With MACE-MPA-0+D3(BJ) (machine-learned potential), we obtain for LaGaIn2O6 (space group R3) a lowest zone-center optical phonon frequency (negative if imaginary) of 114.2 cm-1.
With DFT-r2SCAN, we obtain for Ag2GeO3 (silver metagermanate) (space group Pmmn, no. 59) a lowest zone-center optical phonon frequency (negative if imaginary) of 40.17 cm-1.
With DFT-r2SCAN, we obtain for Rh2S3 (rhodium(III) sulfide) (space group R-3c, no. 167) (at 1.5 GPa) a lowest zone-center optical phonon frequency (negative if imaginary) of 160.4 cm-1.
Calculations on Al2PAs (space group P3m1) (+2% biaxial strain in the (0001) plane, other dimensions held) with DFT-r2SCAN yield a lowest zone-center optical phonon frequency (negative if imaginary) of 53.41 cm-1, an average high-frequency dielectric constant of 7.875 and a static refractive index n(0) averaged over directions of 2.806.